compound	space group	system	method	wavenumber of the lowest-lying optical phonon at the Brillouin zone centre (negative if imaginary) [cm-1]
orthorhombic Hf3Rh6Zn2Ga	Immm	-	MACE-MPA-0 (machine-learned potential)	76.15
orthorhombic YMoN3	Ama2	+0.75% biaxial strain in the (010) plane	PBEsol	66.82